DFT results

crystal  symmetry  theory  result
orthorhombic Ba2Y(CO3)2F3  No. 60  r²SCAN  Vzz at the Ba nucleus -7.90 ×10²¹ V/m²; η of the EFG at Ba 0.55; modulus of the barium nuclear quadrupole coupling e²Qq/h 45.1 MHz; highest-frequency Ba NQR line 23.7 MHz; Vzz at the Y nucleus 1.36 ×10²¹ V/m²; η of the EFG at Y 0.28
orthorhombic Ca2Rh5Si4  No. 69  r²SCAN  Vzz at the Ca nucleus 1.67 ×10²¹ V/m²; η of the EFG at Ca 0.73; modulus of the calcium nuclear quadrupole coupling e²Qq/h 1.64 MHz; highest-frequency Ca NQR line 0.333 MHz; Vzz at the Si nucleus -4.46 ×10²¹ V/m²; η of the EFG at Si 0.81
hexagonal CaHf2N3  No. 194  r²SCAN  Vzz at the Ca nucleus -3.66 ×10²¹ V/m²; η of the EFG at Ca 0.00; modulus of the calcium nuclear quadrupole coupling e²Qq/h 3.61 MHz; highest-frequency Ca NQR line 0.774 MHz; Vzz at the Hf nucleus 4.29 ×10²¹ V/m²; η of the EFG at Hf 0.00
tetragonal CuMg2InS4  No. 121  r²SCAN  Vzz at the Cu nucleus 0.86 ×10²¹ V/m²; η of the EFG at Cu 0.00; modulus of the copper nuclear quadrupole coupling e²Qq/h 4.58 MHz; highest-frequency Cu NQR line 2.29 MHz; Vzz at the Mg nucleus -0.088 ×10²¹ V/m²; η of the EFG at Mg 0.00
orthorhombic La2YRh  No. 63  r²SCAN  Vzz at the La nucleus 9.55 ×10²¹ V/m²; η of the EFG at La 0.11; modulus of the lanthanum nuclear quadrupole coupling e²Qq/h 47.6 MHz; highest-frequency La NQR line 10.2 MHz; Vzz at the Y nucleus 6.64 ×10²¹ V/m²; η of the EFG at Y 0.89
monoclinic MnAs4  No. 12  r²SCAN  Vzz at the Mn nucleus 2.18 ×10²¹ V/m²; η of the EFG at Mn 0.76; modulus of the manganese nuclear quadrupole coupling e²Qq/h 17.4 MHz; highest-frequency Mn NQR line 4.79 MHz
colquiriite LiCaAlF6  -  r²SCAN  Vzz at the Li nucleus 0.00 ×10²¹ V/m²; Vzz at the Ca nucleus -1.16 ×10²¹ V/m²; η of the EFG at Ca 0.00; modulus of the calcium nuclear quadrupole coupling e²Qq/h 1.14 MHz; highest-frequency Ca NQR line 0.245 MHz; Vzz at the Al nucleus 0.097 ×10²¹ V/m²
triclinic C20H13N3S  No. 2  r²SCAN+rVV10  Vzz at the S nucleus 17.7 ×10²¹ V/m²; η of the EFG at S 0.88; modulus of the sulfur nuclear quadrupole coupling e²Qq/h 29.8 MHz; highest-frequency S NQR line 16.7 MHz
orthorhombic C10H6F3N  No. 19  r²SCAN+rVV10  Vzz at the N nucleus -9.77 ×10²¹ V/m²; η of the EFG at N 0.33; modulus of the nitrogen nuclear quadrupole coupling e²Qq/h 4.83 MHz; highest-frequency N NQR line 4.02 MHz
tetragonal V4W4Mo  No. 139  r²SCAN  Vzz at the Mo nucleus 1.57 ×10²¹ V/m²; η of the EFG at Mo 0.00; modulus of the molybdenum nuclear quadrupole coupling e²Qq/h 0.837 MHz; highest-frequency Mo NQR line 0.251 MHz
MgUF6  Fm-3m  r²SCAN+U  Vzz at the Mg nucleus -0.009 ×10²¹ V/m²; η of the EFG at Mg 0.00; modulus of the magnesium nuclear quadrupole coupling e²Qq/h 0.045 MHz; highest-frequency Mg NQR line 0.014 MHz; Vzz at the F nucleus 5.11 ×10²¹ V/m²; η of the EFG at F 0.09
EuPdAt4O12  C2  r²SCAN  Vzz at the Eu nucleus -16.7 ×10²¹ V/m²; η of the EFG at Eu 0.79; modulus of the europium nuclear quadrupole coupling e²Qq/h 365 MHz; highest-frequency Eu NQR line 100 MHz